DFT results

Formula & Space group & Method & Density of states N(E) averaged over approximately E_F ± 0.4 eV [states/eV per atom] \\
\hline
Nb2Si3C5 & P3m1 & rev-vdW-DF2 & 0.345 \\